Task: estimate the r2SCAN with spin–orbit coupling result for hole-type charge carriers in Sc2S3 in No. 70.
Answer: maximum PF/τ at room temperature with a Seebeck coefficient of at least 100 μV/K in magnitude 8.0 ×10¹⁰ W/(m K² s)

Experiment gives Sr2SiO4 (Pnma) a refractive index of 1.732 (orthorhombic, at 589 nm, middle principal value).
Q: What does DFT-HSE06 give for alpha'-Sr2SiO4?
A: The ε_∞ is 3.00, the refr. index is 1.73, the optical anisotropy Δn is 0.037, the optical reflectivity at photon energies below E_g is 0.072 and the electronic contribution to the polarizability is 9.30 Å³ per formula unit.

Q: What does r2SCAN+U and HSE06 give for VAlF5 in No. 71?
A: The highest LO frequency of the IR-active modes is 813 cm⁻¹.

Task: estimate the DFT-r2SCAN result for Ru2Sr2O7 in No. 227 (remark: has imaginary modes; without LO-TO splitting).
Answer: highest-frequency Γ mode without LO–TO splitting 694 cm⁻¹